Crystal & Space group & System & Method & Remark & Result \\
\hline
Fe2PtPd & Pmmm & (110) surface, 8.7 Å film & PBEsol & - & average DOS within approximately ±0.2 eV of the Fermi level 0.905 states/eV per atom; maximum site-projected spin moment 3.066 μB \\
AlBN2 & Cm & (010) facet, 8.1 Å film & LDA & doubtful: it includes the strain energy of another functional's geometry & specific surface energy 1.93 J/m2 \\
W2Mo2Se7Te & P3m1 & neutral Mo vacancy defect (next to 6 Se), 36-atom cell & PBE+D3(BJ) & doubtful: the moment doesn't fit the electron count, so bands are partly filled on this k-mesh & total spin magnetic moment of the cell 0.716 μB; maximum site-projected spin moment 0.085 μB \\
ZrNb3N4 & Pm-3m & - & PBE & - & density ρ 7.962 g/cc; average nearest-neighbor distance 2.231 Å; unit-cell parameter a 4.462 Å; Zr–neighbour distance averaged over the 6 closest atoms 2.231 Å; Nb–neighbour distance averaged over the 6 closest atoms 2.231 Å \\
LiGd3Ag4 & Im-3m & - & PET-OMat-S (machine-learned potential) & - & ΘD (elastic) 167.7 K \\
BaHg & Pm-3m & (110) facet, 8.7 Å film & r2SCAN & - & average DOS within approximately ±0.2 eV of the Fermi level 0.836 states/eV per atom \\
zinc selenide (ZnSe) & - & (110)-oriented film, about 8 Å thick & PBE0@PBE & - & calculated band-gap energy 3.64 eV \\
ZrNBr & R-3m & sheet, 2 layers & LDA & - & electron affinity (EA) 4.92 eV \\
Ga2AlAs2Sb & Pmn2_1 & P-on-Sb substitution, 1 in 4 & PBE & doubtful: it includes the strain energy of another functional's geometry & energy of substitution -0.50 eV \\
YMn2GeC & Cmcm & - & r2SCAN & - & calculated band-gap energy 0.00 eV \\
HgZn2SeTe2 & Imm2 & - & PBE & - & reciprocal of the direction-averaged inverse hole effective mass 0.090 m₀ \\
Mg3ZnO4 & Pm-3m & - & PBEsol & - & calculated largest eigenvalue gap in the neighborhood of the Fermi level 2.243 eV; calculated energy gap between occupied and unoccupied states 2.243 eV \\
rock salt scandium monocarbide & Fm-3m & (001) facet, 9.3 Å film & PBEsol & - & average DOS within approximately ±0.2 eV of the Fermi level 0.766 states/eV per atom \\
SnSiO4 & Pc & (010) facet, 16.0 Å film & PBEsol & - & ionisation energy 8.29 eV \\
L11 NiCu & R-3m & (10-10) facet, 5.7 Å film & r2SCAN & doubtful & magnetization M 0.29 μ_B/atom \\
IrPtGeSi & P2_1/m & (010) facet, 5.5 Å film & PBE & - & vacuum work function 4.70 eV \\
Nb2WMoS8 & Pmm2 & Ta-on-Mo substitution, 1 in 4 & vdW-DF2 & doubtful & average DOS within approximately ±0.4 eV of the Fermi level 0.473 states/eV per atom \\
Sn3CSi20 & P3m1 & - & PBE & - & E_form 0.14 eV per atom \\
W3MoSe8 & Pmm2 & neutral antisite Mo on the W sublattice (site 1 of 3), 24-atom cell & PBE+D3(BJ) & - & mean outward displacement of first-shell atoms from the defect site -0.003 Å; largest displacement magnitude among host-lattice atoms 0.007 Å \\
GdTh2Fe9 & R3m & - & PBEsol & - & average DOS within approximately ±0.4 eV of the Fermi level 1.192 states/eV per atom; electron spin polarization in an energy window around EF -33.33 %; maximum site-projected spin moment 6.713 μB; mixing energy relative to ThFe3 and GdFe3 in the R-3m structure -5.685 meV per atom \\
PdCdHgAl & Pm & - & PBEsol & - & Cd–neighbour distance averaged over the 10 closest atoms 2.954 Å; Hg–neighbour distance averaged over the 10 closest atoms 2.963 Å \\
CdHg4S5 & I-4m2 & (100) facet, 6.4 Å film & PBE & - & ionisation energy 5.60 eV \\
Cd6S3TeSe2 & P31m & (10-10) surface, 6.5 Å film & r2SCAN & - & electron affinity (EA) 3.87 eV \\
Bi2Sb2Se3Te3 & C2/m & (010) facet, 6.3 Å film & LDA & doubtful: the gap is so narrow that the bands may be crossed or inverted & calculated band-gap energy 0.08 eV \\